DFT results

With r2SCAN0, we obtain for Ir_{Nb} in ilmenite-type lithium niobate (1 of 8 replaced) a theoretical electronic gap between occupied and empty levels of 2.709 eV, a total spin moment ms of the cell of 2 Bohr magnetons and a maximum spin magnetic moment on a single atom of 1.050 Bohr magnetons.
Calculations on a (101̄1)-oriented Ag₄Sn₂Se₅ surface (R3̄m, #166) (3.6 Å thick) with SCAN+rVV10 (remark: doubtful: it includes the strain energy of another functional's geometry) yield a surface formation energy of 0.37 J m-2.
With PET-OMat-S (machine-learned potential), we obtain for Y₆Co₃PdAu₂C₃ (C2/m, #12) a VRH shear modulus G of 53.19 GPa, an E_Hill of 137.8 GPa, an ω_max(Γ) of the simulation cell of 815.1 cm⁻¹, an energy relative to the composition-weighted average of Y₂CoPdC and Y₂CoAuC in their P4/mmm forms of -1.005 meV per atom, a Poisson's ratio (Voigt–Reuss–Hill average) of 0.296 and an isotropic aggregate VP of 4.901 km/s.
Calculations on Sb_{Pb} in PbSn₂S₃ (P3̄m1, #164) (1 of 4 replaced) with WC (remark: doubtful: it includes the strain energy of another functional's geometry) yield a substitution energy of 1.31 eV.
Calculations on BaPtIn₃ (I4mm, #107) with rev-vdW-DF2 yield a D(E) averaged from about 0.2 eV below to about 0.2 eV above EF of 0.519 states/eV per atom.
Calculations on MoNi7 (Amm2) with N12 yield a D(E) averaged from about 0.4 eV below to about 0.4 eV above EF of 1.393 states/eV per atom.
With r²SCAN, we obtain for the (100) surface of Cu2InAlTe4 (I-42m) (12.2 Å film) a surface formation energy of 0.55 J m-2.
Calculations on Al3GaAs3Sb (Cm) with HSE06 yield a theoretical VBM–CBM gap of 1.19 eV.